{"compound": "ferroelectric lithium metatantalate", "space_group": "#161", "system": "interstitial Ar atom, in the growth that favours it most, with chemical potentials relative to the elements of 0 eV for Ar", "method": "r2SCAN with HSE06 band edges", "remark": "a lower state may be missing; the guest may have taken a host atom's site; not checked against measurements", "energy of formation for net charge +3 with the electron chemical potential at the VBM [eV]": 0.04, "energy of formation for net charge +2 with the electron chemical potential at the VBM [eV]": 1.46, "energy of formation for net charge 0 with the electron chemical potential at the VBM [eV]": 4.83, "formation energy (E_F = E_g/2) [eV]": 4.83}
{"compound": "zinc-blende GeSi", "system": "interstitial Mn atom, in the growth that favours it most, with chemical potentials relative to the elements of -0.83 eV for Mn", "method": "r2SCAN with HSE06 band edges", "remark": "a lower state may be missing; not checked against measurements", "energy of formation for net charge +2 with the electron chemical potential at the VBM [eV]": 1.83, "energy of formation for net charge +1 with the electron chemical potential at the VBM [eV]": 2.07, "energy of formation for net charge 0 with the electron chemical potential at the VBM [eV]": 2.78, "energy of formation for net charge -1 with the electron chemical potential at the VBM [eV]": 3.94, "formation energy (E_F = E_g/2) [eV]": 2.61}
{"compound": "cubic strontium titanium trioxide", "space_group": "#221", "system": "substitutional Ru impurity at the Ti site, in the growth that favours it most, with chemical potentials relative to the elements of 0 eV for Ru and -6.88 eV for Ti", "method": "r2SCAN with HSE06 band edges", "remark": "not converged with the cell's size; not checked against measurements", "energy of formation for net charge +4 with the electron chemical potential at the VBM [eV]": -4.38}
{"compound": "1T-HfS2", "space_group": "P-3m1", "system": "H on S's site, in the growth that favours it most, with chemical potentials relative to the elements of -0.71 eV for H and -1.85 eV for S", "method": "r2SCAN+rVV10 with HSE06 band edges + a hydrogenic model with r2SCAN's band mass", "remark": "not checked against measurements", "energy of formation for net charge 0 with the electron chemical potential at the VBM [eV]": 1.99}
{"compound": "C", "space_group": "Fd-3m", "system": "Ag on C's site, in the growth that favours it most, with chemical potentials relative to the elements of 0 eV for Ag and 0.12 eV for C", "method": "r2SCAN with HSE06 band edges", "remark": "not converged with the cell's size; an unsure finite-size correction; not checked against measurements", "energy of formation for net charge +3 with the electron chemical potential at the VBM [eV]": 13.05, "energy of formation for net charge +2 with the electron chemical potential at the VBM [eV]": 12.46, "energy of formation for net charge -3 with the electron chemical potential at the VBM [eV]": 28.68}
{"compound": "alpha-SnO", "space_group": "P4/nmm", "system": "Au on Sn's site, in the growth that favours it most, with chemical potentials relative to the elements of -0.32 eV for Au and 0 eV for Sn", "method": "r2SCAN+rVV10 with HSE06 band edges + a hydrogenic model with r2SCAN's band mass", "remark": "an unsure finite-size correction; not converged with the cell's size; not checked against measurements", "energy of formation for net charge 0 with the electron chemical potential at the VBM [eV]": 2.96}
{"compound": "tetragonal magnesium difluoride", "system": "substitutional N impurity at the F site, in the growth that favours it most, with chemical potentials relative to the elements of -1.03 eV for N and -5.29 eV for F", "method": "r2SCAN with HSE06 band edges", "remark": "not checked against measurements", "energy of formation for net charge +2 with the electron chemical potential at the VBM [eV]": -0.20, "energy of formation for net charge +1 with the electron chemical potential at the VBM [eV]": 1.93, "energy of formation for net charge 0 with the electron chemical potential at the VBM [eV]": 4.34, "energy of formation for net charge -1 with the electron chemical potential at the VBM [eV]": 10.53, "energy of formation for net charge -2 with the electron chemical potential at the VBM [eV]": 18.94, "formation energy (E_F = E_g/2) [eV]": 4.34}
{"compound": "ZrSiO4", "space_group": "I41/amd", "system": "interstitial W, in the growth that favours it most, with chemical potentials relative to the elements of 0 eV for W", "method": "r2SCAN with HSE06 band edges", "remark": "a lower state may be missing; not checked against measurements", "energy of formation for net charge -4 with the electron chemical potential at the VBM [eV]": 31.17, "formation energy (E_F = E_g/2) [eV]": 6.09}
{"compound": "tetragonal BaTiO3", "space_group": "P4mm", "system": "Zn on Ba's site, in the growth that favours it most, with chemical potentials relative to the elements of -2.18 eV for Zn and -5.78 eV for Ba", "method": "r2SCAN with HSE06 band edges", "remark": "the perfect host is probably unstable at 0 K; not checked against measurements", "energy of formation for net charge 0 with the electron chemical potential at the VBM [eV]": 1.54, "formation energy (E_F = E_g/2) [eV]": 1.54}
{"compound": "tetragonal zirconium(IV) oxide", "system": "interstitial Cr atom, in the growth that favours it most, with chemical potentials relative to the elements of 0 eV for Cr", "method": "r2SCAN with HSE06 band edges", "remark": "a lower state may be missing; not checked against measurements", "energy of formation for net charge +3 with the electron chemical potential at the VBM [eV]": -8.23, "energy of formation for net charge +2 with the electron chemical potential at the VBM [eV]": -4.51, "energy of formation for net charge +1 with the electron chemical potential at the VBM [eV]": -0.54, "energy of formation for net charge 0 with the electron chemical potential at the VBM [eV]": 4.24, "formation energy (E_F = E_g/2) [eV]": 0.33}
{"compound": "tetragonal hafnium(IV) oxide", "system": "interstitial Fe atom, in the growth that favours it most, with chemical potentials relative to the elements of 0 eV for Fe", "method": "r2SCAN with HSE06 band edges", "remark": "a lower state may be missing; not checked against measurements", "energy of formation for net charge +5 with the electron chemical potential at the VBM [eV]": -9.79, "energy of formation for net charge +4 with the electron chemical potential at the VBM [eV]": -8.48, "energy of formation for net charge +3 with the electron chemical potential at the VBM [eV]": -6.43, "energy of formation for net charge +2 with the electron chemical potential at the VBM [eV]": -3.65, "energy of formation for net charge +1 with the electron chemical potential at the VBM [eV]": -0.11, "energy of formation for net charge 0 with the electron chemical potential at the VBM [eV]": 4.88}
{"compound": "orthorhombic silicon carbodiimide nitride", "space_group": "#41", "system": "interstitial Al atom, with chemical potentials relative to the elements of -3.26 eV for Al", "method": "r2SCAN with HSE06 band edges", "remark": "a lower state may be missing; the host itself is unstable; the chemical potentials are unsure; an unsure finite-size correction; not checked against measurements", "energy of formation for net charge +3 with the electron chemical potential at the VBM [eV]": -1.10, "energy of formation for net charge +2 with the electron chemical potential at the VBM [eV]": 0.84, "energy of formation for net charge -3 with the electron chemical potential at the VBM [eV]": 18.06, "energy of formation for net charge -4 with the electron chemical potential at the VBM [eV]": 23.70}